NiCa2As2 in Cmc2_1 was studied in r2SCAN, where its average Ca Bader charge equals 1.40 e, its average Ni Bader charge equals 0.01 e and its average As Bader charge equals -1.41 e.

Within r2SCAN, RhNi2P in Cmcm is found to have an average Ni Bader charge of 0.16 e, an average Rh Bader charge of -0.09 e and an average P Bader charge of -0.24 e.

Within r2SCAN+rVV10, MnNa2Se2 in Ibam is found to have an average Na Bader charge of 0.85 e, an average Mn Bader charge of 0.97 e and an average Se Bader charge of -1.33 e.

Within r2SCAN, RhHf2Ge2 in C2/m is found to have an average Hf Bader charge of 1.52 e, an average Rh Bader charge of -1.14 e and an average Ge Bader charge of -0.95 e.

Within r2SCAN, AgCuY2 in Fm-3m is found to have an average Y Bader charge of 1.55 e, an average Cu Bader charge of -1.45 e and an average Ag Bader charge of -1.66 e.

Within r2SCAN, SnAlPt in F-43m is found to have an average Pt Bader charge of -2.53 e, an average Al Bader charge of 1.90 e and an average Sn Bader charge of 0.63 e.

Within r2SCAN+rVV10, C12H10O4PbS2 in C2/c is found to have an average Pb Bader charge of 1.24 e, an average H Bader charge of 0.09 e, an average C Bader charge of 0.26 e, an average O Bader charge of -1.22 e and an average S Bader charge of -0.17 e.

Ni6GeSi in P4/mmm was studied in r2SCAN, where its average Ni Bader charge equals -0.12 e, its average Ge Bader charge equals 0.23 e and its average Si Bader charge equals 0.47 e.

Within r2SCAN, Pt4NiCo in P4/mmm is found to have an average Co Bader charge of 0.65 e, an average Ni Bader charge of 0.50 e and an average Pt Bader charge of -0.29 e.

Within r2SCAN, Gd2Fe2I in P63/mmc is found to have an average Gd Bader charge of 1.39 e, an average Fe Bader charge of -0.98 e and an average I Bader charge of -0.83 e.

Within r2SCAN, GaRu5Nb2B2 in P4/mbm is found to have an average Nb Bader charge of 1.39 e, an average Ru Bader charge of -0.52 e, an average Ga Bader charge of 0.36 e and an average B Bader charge of -0.26 e.

ZnRhMg in Imma was studied in r2SCAN, where its average Mg Bader charge equals 1.57 e, its average Rh Bader charge equals -1.49 e and its average Zn Bader charge equals -0.08 e.

Within r2SCAN+rVV10, PbInBr2Cl in Cmcm is found to have an average Pb Bader charge of 1.24 e, an average In Bader charge of 0.78 e, an average Br Bader charge of -0.65 e and an average Cl Bader charge of -0.71 e.

Ga3Ru4Zr in R-3m was studied in r2SCAN, where its average Zr Bader charge equals 1.63 e, its average Ru Bader charge equals -0.70 e and its average Ga Bader charge equals 0.39 e.

AcCaKBr6 in P-31c was studied in r2SCAN+rVV10, where its average K Bader charge equals 0.86 e, its average Ca Bader charge equals 1.56 e, its average Ac Bader charge equals 2.18 e and its average Br Bader charge equals -0.77 e.

Within r2SCAN, CsCl-type TlCa is found to have an average Ca Bader charge of 1.33 e and an average Tl Bader charge of -1.33 e.

PdNi3TiZrHfAs4 in Pm was studied in r2SCAN, where its average Hf Bader charge equals 1.63 e, its average Zr Bader charge equals 1.67 e, its average Ti Bader charge equals 1.43 e, its average Ni Bader charge equals -0.17 e, its average Pd Bader charge equals -0.48 e and its average As Bader charge equals -0.93 e.

Within r2SCAN, BiSn2Au8 in C2/m is found to have an average Au Bader charge of -0.30 e, an average Sn Bader charge of 0.87 e and an average Bi Bader charge of 0.69 e.

Within r2SCAN, PtVTi2 in P4_2/mmc is found to have an average Ti Bader charge of 1.01 e, an average V Bader charge of 0.58 e and an average Pt Bader charge of -2.60 e.

SnLaTe in P4/nmm was studied in r2SCAN+rVV10, where its average La Bader charge equals 1.59 e, its average Sn Bader charge equals -0.46 e and its average Te Bader charge equals -1.13 e.

AlLa6Sb2 in P-62m was studied in r2SCAN+rVV10, where its average La Bader charge equals 0.92 e, its average Al Bader charge equals -1.82 e and its average Sb Bader charge equals -1.86 e.

Within r2SCAN+rVV10, ZrK2S3 in Cmcm is found to have an average K Bader charge of 0.83 e, an average Zr Bader charge of 2.10 e and an average S Bader charge of -1.26 e.

RbLuSe2O6 in P6_3mc was studied in r2SCAN, where its average Rb Bader charge equals 0.89 e, its average Lu Bader charge equals 2.28 e, its average Se Bader charge equals 2.09 e and its average O Bader charge equals -1.22 e.

NaLa(SO4)2·H2O in P3_121 was studied in r2SCAN, where its average Na Bader charge equals 0.92 e, its average La Bader charge equals 2.35 e, its average H Bader charge equals 0.63 e, its average S Bader charge equals 4.09 e and its average O Bader charge equals -1.41 e.

Within r2SCAN, La3ON2 in Immm is found to have an average La Bader charge of 1.72 e, an average O Bader charge of -1.46 e and an average N Bader charge of -1.85 e.

Within r2SCAN+rVV10, YbSr2S3 in P-3m1 is found to have an average Sr Bader charge of 1.49 e, an average Yb Bader charge of 1.57 e and an average S Bader charge of -1.52 e.

Within r2SCAN, AlMo3B4 in Pmmm is found to have an average Mo Bader charge of 0.44 e, an average Al Bader charge of 1.77 e and an average B Bader charge of -0.77 e.

Cu2NiSc3 in Cmmm was studied in r2SCAN, where its average Sc Bader charge equals 1.49 e, its average Ni Bader charge equals -1.64 e and its average Cu Bader charge equals -1.42 e.

Al5Ag7La in Imm2 was studied in r2SCAN, where its average La Bader charge equals 1.48 e, its average Ag Bader charge equals -0.71 e and its average Al Bader charge equals 0.69 e.

Within r2SCAN+U, NiNa3K3F8 in R-3m is found to have an average K Bader charge of 0.87 e, an average Na Bader charge of 0.90 e, an average Ni Bader charge of 1.46 e and an average F Bader charge of -0.85 e.

Au2SiS3 in Pnnm was studied in r2SCAN+rVV10, where its average Au Bader charge equals 0.17 e, its average Si Bader charge equals 2.65 e and its average S Bader charge equals -1.00 e.

Au5MgGe in P4/mmm was studied in r2SCAN, where its average Mg Bader charge equals 1.65 e, its average Au Bader charge equals -0.44 e and its average Ge Bader charge equals 0.54 e.